trigonal Hg3ZnS2Te2 (P3m1, No. 156) was studied in MACE-MPA-0+D3(BJ) (machine-learned potential), where its enthalpy of formation equals -0.22 eV per atom.
Within SevenNet-l3i5 (machine-learned potential), orthorhombic HfTiIr2 (Pmma, No. 51) (2/2 superlattice) is found to have an enthalpy of formation of -0.89 eV per atom.
orthorhombic HfZrCdC (Amm2, No. 38) (1/1 superlattice) was studied in PET-OMat-S (machine-learned potential), where its enthalpy of formation equals -0.60 eV per atom.
orthorhombic MoPt2 (Immm, No. 71) was studied in WC (remark: doubtful: it includes the strain energy of another functional's geometry), where its enthalpy of formation equals -0.40 eV per atom.